With PBEsol, we obtain for rhombohedral Ba₂In₃GaO₈ [R-3m] a volume of 15.2 Å³ per atom. With PET-MAD-S 1.6 (machine-learned potential), we obtain for tetragonal Pt₈In [I4/mmm] a volume of 15.7 Å³ per atom. Calculations on Ag12In3Au [Im-3m] with r2SCAN yield a volume of 18.1 Å³ per atom. With PBEsol, we obtain for tetragonal V₃Cu₂ [I4/mmm] a volume of 12.3 Å³ per atom. With PBEsol, we obtain for tetragonal TaNbAu [P4/nmm] a volume of 17.3 Å³ per atom. With SevenNet-l3i5 (machine-learned potential), we obtain for RuNi5Cu2 [Immm] a volume of 11.5 Å³ per atom. With PBEsol, we obtain for monoclinic ordered Hf₀.₇₅Zr₀.₂₅Si₂ [Cm] a volume of 16.0 Å³ per atom. Calculations on monoclinic Hf₂PtSe₄Te₂ [Cm] with LDA yield a volume of 23.9 Å³ per atom. Calculations on In3Ga2As3Sb2 [Imm2] with PET-MAD-S 1.6 (machine-learned potential) yield a volume of 28.6 Å³ per atom. With HSE06, we obtain for RbGeO6I [P312] a volume of 15.7 Å³ per atom. With HSE06, we obtain for Hg3TeSe2 [Cmc21] a volume of 31.5 Å³ per atom. With PBEsol, we obtain for tetragonal CaLa₄Au₅ [P4/mmm] a volume of 25.2 Å³ per atom. With MACE-MPA-0 (machine-learned potential), we obtain for monoclinic In₃AlP₂SbAs [Cm] a volume of 27.8 Å³ per atom. With PBEsol, we obtain for TiIrAl2 [I-4m2] a volume of 14.5 Å³ per atom. With PBEsol, we obtain for monoclinic CaScCuSe₃ [P2₁/m] a volume of 21.2 Å³ per atom. Calculations on orthorhombic LaLu₃Cr₄C₂Si₄ [Amm2] with PBEsol yield a volume of 15.6 Å³ per atom.